First-principles data

At the ωB97X-D3(BJ) level, the gas-phase protolysis Nb(CH3)3Cl2 + N2H4 → Nb(NH2NH)(CH3)3Cl + HCl shows an entropy of reaction at 298 K and 1 bar of -32.4 J/(mol K) and a ZPE contribution to the enthalpy of reaction of -7.5 kJ mol⁻¹.
At the PBE0-D3(BJ)/SMD//B3LYP-D4 level, the aqueous oxidation of the Ge-Sn bond of Ge(OH)3-SnH3 (a cluster model of GeSn) by peracetic acid (3 further explicit waters, etchant at 1 mol/L, multistep oxidation) (remark: this method missed its lab check) shows a ΔG‡ at 25 °C (maximum rise in G from the reactants or any prior minimum) of 81.9 kJ mol⁻¹ and a decadic logarithm of the Eyring–Polanyi rate per bond in s⁻¹ at 25 °C with etchant at 1 mol dm⁻³ of -1.6.
At the r²SCAN ΔSCF on r²SCAN+rVV10 geometries level, a Ni atom (bonded to 4 C, and to 3 Cu of the surface) of intact adsorbed Ni(CO)4 on pristine Cu(111) (areal coverage of 1.14 per square nanometer) (remark: not checked against measurements; less sure for a transition metal in a compound) shows a Ni 2p3/2 BE shift from Ni with 4 bonded C neighbors in Ni(CO)₄ vapor (WF of the adsorbate-free surface added) of -2.69 eV, a Ni 2p3/2 binding-energy shift excluding final-state relaxation, with the pre-adsorption surface work function added (reference: Ni bonded to 4 C in gas-phase Ni(CO)₄) of -0.22 eV and a final-state (FS) term of the Ni 2p3/2 CLS (ref. Ni bound to 4 C in Ni(CO)₄ gas, adsorbate-free surface WF added) of -2.47 eV.
According to HSE06 ΔSCF on r²SCAN geometries, Au(In) in ZB indium(III) phosphide (charge -2, atom: P with 1 Au at 2.42 Å and 3 In at 2.52 Å, 2.4 Å from the defect) (remark: such values missed their lab check, which had only other elements; one k-point can split like atoms by about 0.3 eV) has a P 2p core-level binding energy shift from the defect-free crystal of -0.71 eV.
According to r²SCAN+rVV10, an adsorbed Hf monomer at a type-B step (triangular microfacet) on Ir(111) (remark: the program warned about an electronic state) has an E(step foot) − E(terrace) of -1.037 eV.
At the r²SCAN+rVV10//rev-vdW-DF2 level, CCHCHCC* → CCHCHC* + C* on Al/Ru-terminated RuAl(110) (remark: not checked against measurements; the slab's lower magnetic state isn't used) shows a ΔE_r (each adsorbed species calculated separately) of -0.25 eV.
At the ωB97X-D3(BJ) level, gaseous WCl5(OtBu)⁺ (doublet, cation of: (tert-butoxo)pentachlorotungsten) (remark: the ion is at best metastable) shows a largest ∠Cl–W–O of 159 deg.
According to HSE06, Cl on O's site in rutile SnO2 (P42/mnm) (charge +1) (remark: its small supercell probably lowers the symmetry) has an interatomic distance between Cl and the closest of the tin atoms neighboring it or its unrelaxed position of 2.35 Å, a length of each of the 2nd through 3rd shortest Cl–Sn contacts, counting neighbors of Cl and of its unrelaxed position of 2.39 Å and an interatomic distance between Cl and the closest of the oxygen atoms neighboring it or its unrelaxed position of 2.73 Å.
According to DD-RSH-CAM, interstitial Pd in Dy2O3 (Ia-3) has a d_min(Pd–O), q = +4 of 2.01 Å, a d_min(Pd–O), q = +3 of 2.04 Å, a d_min(Pd–O), q = +2 of 2.23 Å, a d_min(Pd–O), q = +1 of 2.26 Å, a d_min(Pd–O), q = 0 of 1.99 Å and a d_min(Pd–O), q = -2 of 2.28 Å.
According to rev-vdW-DF2, an adsorbed iron cluster of 5 atoms on single-layer MoTe₂ (most stable cluster geometry obtained, surface reaction not included) (remark: the same calculation in r2SCAN+rVV10 missed its lab check; an atom lies within the surface; includes the cost of raising sunken adatoms to the surface) has an energy gain per atom on clustering of isolated adatoms (positive if clustering is favourable) of -0.77 eV.
At the LAK on r²SCAN geometries level, an O atom (bonded to 3 Ga at 1.82 to 1.89 Å) in amorphous Ga-Zn oxide (Ga:Zn = 5:1) (defect-free, quenched sample 3) (remark: such values missed their lab check; a learned potential made the glass) shows a ¹⁷O quadrupolar coupling constant C_Q of 3.69 MHz.
According to G₀W₀@r²SCAN + r²SCAN relaxation energies, P(Mg) in MgZn₇Se₈ (F4̄3m) (alloy with an ordered atomic arrangement) (remark: a charge may not be stable; the host's gap may be too narrow; not converged with the cell's size; not checked against measurements) has a trap level E_t − E_v (2+/1+) of 0.69 eV.